Simulation summary

## monoclinic CeTm₂O₄ in C2/m
r²SCAN+U results
remark: 4f levels left out
theoretical energy band gap: 1.02 eV

## tetragonal Cs₂CuInCl₆ in I4/mmm
HSEsol results
theoretical energy band gap: 1.98 eV

## rhombohedral LiBa₄LaIr₂O₁₂ in R3̄m
r²SCAN results
theoretical energy band gap: 0.61 eV

## Lu4FeCo3C4 in Pmmm
PBEsol results
theoretical energy band gap: 0.00 eV

## trigonal CaAs₂O₆ in P3̄1m
r²SCAN results
theoretical energy band gap: 4.49 eV

## rhombohedral GaRhO₃ in R3̄, spin polarisation off
r²SCAN+U results
theoretical energy band gap: 1.77 eV

## NiAlO2 in P21/m
r²SCAN+U results
theoretical energy band gap: 0.88 eV

## tetragonal NaCuTe in P4/nmm
HSE06 results
theoretical energy band gap: 1.75 eV

## hexagonal Sr₂ZnCoO₄ in P6₃/mmc
r²SCAN+U results
theoretical energy band gap: 2.20 eV

## FeMoO3 in C2/m
r²SCANh results
theoretical energy band gap: 0.96 eV

## CaLaCo2Ru2 in Imm2
PBEsol results
theoretical energy band gap: 0.00 eV

## monoclinic tungsten dinitride in Cm
r²SCAN results
theoretical energy band gap: 0.72 eV

## ScGeSeF5 in Imma
r²SCAN+rVV10 results
theoretical energy band gap: 1.94 eV

## cubic FrRbKAs in F4̄3m
HSE06 results
theoretical energy band gap: 1.03 eV

## orthorhombic lead pyrotantalate in Cmc2₁
HSE06 results
theoretical energy band gap: 3.95 eV

## orthorhombic CrZrSe₃F in Pnma
r²SCAN+rVV10 results
theoretical energy band gap: 0.71 eV

## triclinic MnAlO₂(BO₃) in P1̄
r²SCAN+U results
theoretical energy band gap: 1.15 eV

## rhombohedral NiIn₂Te₄ in R3̄m
HSE06 results
theoretical energy band gap: 1.20 eV

## VSCl in I41md
HSE06 results
theoretical energy band gap: 1.74 eV

## Ba3SrAl2Os2O12 in Pn-3m
HSE06 results
theoretical energy band gap: 1.84 eV

## DyNiGe3 in Cmmm
r²SCAN results
remark: 4f levels left out
theoretical energy band gap: 0.00 eV

## NiZr2O5 in P21/c
r²SCAN+U results
theoretical energy band gap: 3.24 eV

## NaFeO2 in R32
HSE06 results
theoretical energy band gap: 3.94 eV

## NiScAlS4 in Cmc21
r²SCAN+rVV10 results
theoretical energy band gap: 1.14 eV